Calculations on a free-standing (001) film of 6 cation layers cut from β (C2/m) Ga2O3 (indexed on a 12.2 × 3.0 × 5.8 Å cell, 2×1 cell, with 2 × (O replaced by 2 F) on each face per 37 Å² cell) with r²SCAN+rVV10 (remark: not checked against measurements) yield a surface stress along the 6.08 Å cell edge (tensile positive) of -0.32 N/m, a transverse surface stress (90° to the 6.08 Å cell axis, tensile > 0) of 0.44 N/m and a shear surface stress along the 6.08 Å cell edge (absolute value) of 0.00 N/m.